First-principles data

formula & system & functional & remark & result \\
\hline
Sc substituting for Al at the Σ5 (310)[001] symmetric tilt grain boundary in L12 Al3Sc & substituting for Al 0.9 Å from the boundary plane, one antisite atom per 1.06 nm² & DFT (r2SCAN) & not checked against measurements & E$_{seg}$ vs. substitutional solute in bulk Al$_3$Sc (E$_{seg}$ < 0: segregation favored) -1.28 eV \\
Pca2_1 Hf$_{0.5}$Zr$_{0.5}$O$_2$ (001) slab in vacuum (4 cation layers) & P ∥ c, alternating Hf/Zr planes, 2 H$_2$O(ads) per face and 1 H⁺ moved (P+ face → P− face) per 26 Å² & r²SCAN+rVV10 & not checked against measurements; sensitive to the arrangement of H; the k-mesh can miss a band edge & E$_{vac}$ − E$_{CBM}$(bulk) at the positive polar face 1.49 eV; electron affinity (EA) based on the bulk conduction band edge, on the face with negative polarisation charge 1.08 eV \\
an extra Zn atom in amorphous Ta2N & relaxed from the largest voids, mean over sites & DFT (r2SCAN) & a learned potential made the glass & Zn Bader charge in the transition state for the lowest-barrier migration hop -0.36 e; volume enclosed by the zero-flux surfaces around Zn at the lowest-barrier hop's saddle point 15.3 Å³; atomic magnetic moment of Zn at the saddle of the minimum-barrier hop 0.0 μB; distance between Zn and the closest neighboring atom at the saddle point of the lowest-barrier jump 2.18 Å \\
Ru(0001) with one Ru atom 2.1 Å below the surface replaced by Mn & - & r²SCAN+rVV10 on rescaled rev-vdW-DF2 geometries & the same calculation in rev-vdW-DF2 missed its lab check on pure metals & substitutional defect formation energy E$_f$ (μ_Mn from the isolated atom, μ_Ru from the elemental solid) -3.58 eV; segregation energy relative to the equivalent site 4.2 Å below the surface (negative if this site is favored) -0.19 eV \\